Calculations on BaZrN2 in No. 166 with DFT-PBEsol (remark: without LO-TO splitting) yield an ω_max(Γ) of 561 cm-1.